r2SCAN gives an In atom (with a share of the trapped electrons; neighbours O at 2.11, 2.12, 2.26 and 2.41 Å; nearest metal Ga at 2.64 Å; 4.52 Å from the defect) at interstitial H (charge -1; as a hydroxyl; nearest metals Ga at 2.4 Å, Zn at 2.6 Å, In at 2.8 Å, Ga at 3.1 Å and Zn at 3.3 Å) in a-InGaZnO4 (remark: a learned potential made the glass; metals trap two of the electrons, and in HSE06 such forms are almost never as stable as charge +1; includes a lasting rearrangement of the glass) a change in s-orbital occupation in the atomic sphere relative to the same atom in the defect-free structure of 0.09.